Simulation summary

At the r2SCAN level, the (110) surface of WNiB2 in Pmma (no spin) shows a surface energy of 2.46 J/m².
At the PBEsol level, a (311)-oriented surface of cubic Nb12AlGe2Sb in Fm-3 shows a surface energy of 2.18 J/m².
According to r2SCAN, a (331)-oriented surface of cubic BAs (remark: may be polar) has a surface energy of 1.90 J/m².
According to r2SCAN, a (110)-oriented surface of cubic Nb6SnSb in Pm-3 has a surface energy of 2.10 J/m².
According to r2SCAN, a (100)-oriented surface of tetragonal MgH2 has a surface energy of 0.65 J/m².
According to r2SCAN, a (331)-oriented surface of cubic ZrCu2Cd in Fm-3m has a surface energy of 1.78 J/m².
According to r2SCAN+rVV10, a (111)-oriented surface of rock-salt SnTe in Fm-3m has a surface energy of 0.39 J/m².
At the PBEsol level, a (110)-oriented surface of cubic Nb12AlSiSb2 in Fm-3 shows a surface energy of 2.24 J/m².
At the r2SCAN level, a (11-20)-oriented surface of trigonal LiMgAlH6 in P321 shows a surface energy of 0.62 J/m².
According to r2SCAN, a (001)-oriented surface of monoclinic Ac3Cu2Ge4 in C2/m has a surface energy of 0.97 J/m².
According to r2SCAN, the (11-20) surface of BeTe in P63mc has a surface energy of 0.42 J/m².
According to r2SCAN, a (0001)-oriented surface of trigonal KLa4Ti3NbO15 in P-3 has a surface energy of 0.87 J/m².
According to r2SCAN, a (112)-oriented surface of tetragonal Pd2OCl2 in I41/amd has a surface energy of 0.60 J/m².
At the PBEsol level, a (010)-oriented surface of orthorhombic NaPd3Si2 in Imma shows a surface energy of 1.22 J/m².
At the r2SCAN level, a (116)-oriented surface of tetragonal PrPd5Al2 in I4/mmm shows a surface energy of 1.49 J/m².
At the r2SCAN+rVV10 level, a (311)-oriented surface of NaCl-type SnSe shows a surface energy of 0.35 J/m².